Within r2SCAN, Ba<sub>5</sub>Pt<sub>2</sub>Bi (I4/mcm) is found to have a density ρ of 7.13 g/cc, an atomization energy per atom of 3.83 eV atom⁻¹ and a total density of states (TDOS) at E<sub>F</sub> of 0.95 per eV per atom.
CsCuTe4 (Pnnm) was studied in r²SCAN+rVV10, where its net magnetic moment μ equals 0.00 μB/atom.